Simulation summary

Formula & Space group & Theory & Result \\
\hline
InBiS2 & R-3m, rhombohedral & r2SCAN+rVV10 & mean Bader charge (Bi) 0.51 e; mean Bader charge (In) 1.44 e; mean Bader charge (S) -0.98 e \\
Mn5Ti3B2 & P4/mbm, tetragonal & r2SCAN with spin–orbit coupling & spin magnetisation 0.81 T \\
Cr4Al13Si4 & F-43m & r2SCAN meta-GGA & states at the Fermi level per eV per atom of its element (Cr 3d) 0.41; states at the Fermi level per eV per atom of its element (Al 3p) 0.090; states at the Fermi level per eV per atom of its element (Si 3p) 0.071 \\
MgLa2Te4 & I-42d, tetragonal & r2SCAN+rVV10 & formation energy -1.55 eV per atom \\